Calculated properties

compound	symmetry	system	method	remark	result	experimental value
NiZn5S5	I-4	-	DFT-HSE06	-	net spin moment 0.00 Bohr magnetons per atom	-
Ti5Ba2O7N2	Fmm2	-	DFT-r2SCAN	-	bulk modulus B 158 GPa	-
Ni2MgAs2	I4/mmm	-	r2SCAN+rVV10	-	volume 15.2 Å³ per atom	-
TiTa2N2	R-3m	-	DFT-r2SCAN	-	E_form -1.34 eV/atom	-
Cu4NiBa5(041) slab	Cmcm	spin-unpolarized	DFT-r2SCAN	-	electron work function 2.40 eV	-
UO2(SO4)	C2/m	-	r2SCAN+rVV10	-	crystallographic density Dx 5.18 g/cm³; crystal binding energy relative to isolated atoms 5.61 eV/atom	UO2(SO4) (phase not stated): density = 5.24 g/cm³
SnBe7Cu16CaSi7Te32	P-42m	-	HSEsol	-	net spin moment 0.00 Bohr magnetons per atom	-
ZnSiTeO6	P42nm	-	r2SCAN, without spin-orbit coupling, over all directions	-	average electron effective mass 0.35 m₀	-
AgKCsSeBr	Cmc21	-	r2SCAN+rVV10	-	E_form -1.26 eV/atom	-
Fe7Zr4Si	Pnnm	-	DFT-r2SCAN	-	net spin moment 1.02 Bohr magnetons per atom	-
Hf7YbO6N6	Pa-3	-	DFT-HSE06	-	calculated band gap 0.94 eV	-
Nb6O(111) slab	C2/m	-	DFT-PBEsol	-	electron work function 3.64 eV	-
Ag2Pt6CaNaB2	P6/mmm	-	DFT-r2SCAN	-	net spin moment 0.00 Bohr magnetons per atom	-
FeBaSi4O10	P4/ncc	-	r2SCAN+U	the magnetic order is undecided	net spin moment 0.25 Bohr magnetons per atom	-
IrTiO4	Pc	neutral vacant O site (VO)	DFT-r2SCAN	-	change in net magnetic moment per vacancy 1.04 μB	-
La2Cu6Ti7TaO24	R-3	-	DFT-r2SCAN	the magnetic order is undecided	largest atomic magnetic moment 0.41 μB; magnetization 0.08 T; absolute spin polarisation at the Fermi level 100 %; energy gain of the FM state over the most stable alternative spin configuration 2 meV per magnetic atom	-
FeTi4Ge3O16	Pmmm	-	r2SCAN+U	-	largest atomic magnetic moment 3.57 μB; magnetization 0.20 T; absolute spin polarisation at the Fermi level 69 %; energy gain of the FM state over the most stable alternative spin configuration 15 meV per magnetic atom	-
CsSn9Se18	P-3m1	-	r2SCAN+rVV10	-	fractional area of the dominant set of symmetry-equivalent faces on the Wulff polyhedron 57 %; flatness of the Wulff construction 3.97; elongation of the equilibrium morphology 1; formation energy of a 5 nm nanoparticle -0.418 eV/atom	-
CuPd4Ni(01-12) slab	P-3m1	-	DFT-r2SCAN	-	surface energy γ 1.57 J/m^2	-
Ru2PtGa3	Cmmm	-	DFT-r2SCAN	-	shear modulus of elasticity 94 GPa; modulus of elasticity in tension 246 GPa	-
Zr2GaSi2Sb	Cmcm	-	DFT-r2SCAN	-	calculated band gap 0.00 eV	-
half-Heusler SnAuY	-	-	DFT-r2SCAN	-	E_form -0.96 eV/atom	-
BeCN2	P-1	-	DFT-r2SCAN	-	crystallographic density Dx 2.13 g/cm³; energy above the lowest-energy combination of other phases 66 meV per atom; crystal binding energy relative to isolated atoms 5.77 eV/atom	-
GaY2SbSe	R-3m	-	DFT-r2SCAN	-	net spin moment 0.00 Bohr magnetons per atom	-
LaScO3 (lanthanum scandate)	R3c	(10-14) facet	DFT-r2SCAN	-	surface energy γ 1.36 J/m^2	-
V4Ti5C6(13-2) slab	C2/m	-	DFT-r2SCAN	-	surface energy γ 2.26 J/m^2	-
Ga2Ag4Mg5	Pbam	-	DFT-r2SCAN	-	bulk modulus B 66 GPa	-
WSeS (tungsten sulfoselenide)	P-3m1	-	r2SCAN+rVV10	-	shear modulus of elasticity 34 GPa; modulus of elasticity in tension 85 GPa	-
Bi2AuSr2Ba2	R-3m	-	r2SCAN+rVV10	-	crystallographic density Dx 6.60 g/cm³; energy above the lowest-energy combination of other phases 78 meV per atom; crystal binding energy relative to isolated atoms 3.45 eV/atom; density of states at the Fermi energy 0.72 per eV per atom	-
MgNa3P2O6N	C2221	-	r2SCAN+rVV10	-	crystallographic density Dx 2.85 g/cm³; energy above the lowest-energy combination of other phases 33 meV per atom; crystal binding energy relative to isolated atoms 4.95 eV/atom	-
Ti5Fe2MgLi2N10	Cm	-	DFT-r2SCAN	-	volume 9.4 Å³ per atom	-
HfSrAs2	R-3m	-	r2SCAN+rVV10	-	net spin moment 0.00 Bohr magnetons per atom	-